{"formula": "ZrRhAl5", "sg": "P4/mmm", "case": "-1.6% biaxial strain in the (100) plane", "xc": "DFT (r2SCAN)", "volume per atom [Å³/atom]": 16}
{"formula": "CuSrOF", "sg": "No. 129", "xc": "r2SCAN+D3(BJ)", "remark": "doubtful: the gap is so narrow that the bands may be inverted", "average electron effective mass [m₀]": 0.45}